Computed values

- BeCuAgCl₄ (I-4): GFN1-xTB (tight binding) Hill-averaged shear modulus GH 6.53 GPa, Young's modulus E in the Hill approximation 18.28 GPa, highest phonon frequency at q = 0 for the cell used in the calculation 540.5 cm^-1, enthalpy of mixing ΔH_mix from the I-42m end members BeCu₂Cl₄ and BeAg₂Cl₄ -6.360 meV per atom, Poisson's ratio (Hill) 0.398, isotropic aggregate VP 3.478 km/s
- HfSi (C2/c): SevenNet-0 (machine-learned potential) Hill-averaged shear modulus GH 56.36 GPa, Young's modulus E in the Hill approximation 150.9 GPa, Poisson's ratio (Hill) 0.338, isotropic aggregate VP 4.805 km/s, polycrystalline transverse sound velocity 2.375 km/s, elastic Debye temperature θD 307.7 K
- Fe5Ni3Ir3Ga (C2): PET-OMat-S (machine-learned potential) Hill-averaged shear modulus GH 101.7 GPa, Young's modulus E in the Hill approximation 239.0 GPa, highest phonon frequency at q = 0 for the cell used in the calculation 282.2 cm^-1, enthalpy of mixing ΔH_mix from the C2/m end members Fe₅Ni₆Ga and Fe₅Ir₆Ga 4.635 meV per atom, Poisson's ratio (Hill) 0.175, isotropic aggregate VP 4.481 km/s
- Y₃Ru₂Ge₄ (C2/m): PET-MAD-S 1.6 (machine-learned potential) Hill-averaged shear modulus GH 47.33 GPa, Young's modulus E in the Hill approximation 121.9 GPa, Poisson's ratio (Hill) 0.287, isotropic aggregate VP 4.736 km/s, polycrystalline transverse sound velocity 2.586 km/s, elastic Debye temperature θD 317.4 K
- LiNbO3-type ZnSnO3 (R3c): SevenNet-l3i5+D3(BJ) (machine-learned potential) Hill-averaged shear modulus GH 70.79 GPa, Young's modulus E in the Hill approximation 186.6 GPa, elastic stiffness coefficient c11 291.3 GPa, elastic stiffness coefficient c12 141.0 GPa, elastic stiffness coefficient c13 114.2 GPa, elastic stiffness coefficient c33 232.2 GPa
- V₃B₃C (Cmcm): PET-OMat-S (machine-learned potential) Hill-averaged shear modulus GH 200.8 GPa, Young's modulus E in the Hill approximation 481.9 GPa, Poisson's ratio (Hill) 0.200, isotropic aggregate VP 9.929 km/s, polycrystalline transverse sound velocity 6.083 km/s, elastic Debye temperature θD 975.0 K
- SrVZnF6 (P312): PET-OMat-S (machine-learned potential) Hill-averaged shear modulus GH 25.18 GPa, Young's modulus E in the Hill approximation 66.90 GPa, elastic stiffness coefficient c11 103.1 GPa, elastic stiffness coefficient c12 56.06 GPa, elastic stiffness coefficient c13 51.68 GPa, elastic stiffness coefficient c33 72.83 GPa
- RbKH2I4 (I422): PBEsol0 Hill-averaged shear modulus GH 5.38 GPa, Young's modulus E in the Hill approximation 13.78 GPa, Poisson's ratio (Hill) 0.281, isotropic aggregate VP 2.170 km/s, polycrystalline transverse sound velocity 1.198 km/s, elastic Debye temperature θD 121.4 K
- NaCl-type KH: DFT (PBEsol) Hill-averaged shear modulus GH 11.41 GPa, Young's modulus E in the Hill approximation 27.44 GPa, elastic stiffness coefficient c11 33.69 GPa, elastic stiffness coefficient c12 6.26 GPa, elastic stiffness coefficient c44 10.08 GPa, Poisson's ratio (Hill) 0.203
- Ba₃Sr₂In₄ (P-3m1): MACE-MPA-0 (machine-learned potential) Hill-averaged shear modulus GH 11.53 GPa, Young's modulus E in the Hill approximation 29.05 GPa, elastic stiffness coefficient c11 39.46 GPa, elastic stiffness coefficient c12 19.59 GPa, elastic stiffness coefficient c13 5.99 GPa, elastic stiffness coefficient c33 40.43 GPa
- ScHfTi₆ (Amm2): MACE-MPA-0 (machine-learned potential) Hill-averaged shear modulus GH 40.11 GPa, Young's modulus E in the Hill approximation 107.5 GPa, highest phonon frequency at q = 0 for the cell used in the calculation 192.3 cm^-1, Poisson's ratio (Hill) 0.339, isotropic aggregate VP 5.361 km/s, polycrystalline transverse sound velocity 2.644 km/s
- Ti₄GaC₂Se (P-6m2): PET-MAD-S 1.6 (machine-learned potential) Hill-averaged shear modulus GH 112.2 GPa, Young's modulus E in the Hill approximation 265.6 GPa, elastic stiffness coefficient c11 273.8 GPa, elastic stiffness coefficient c12 66.31 GPa, elastic stiffness coefficient c13 73.70 GPa, elastic stiffness coefficient c33 285.4 GPa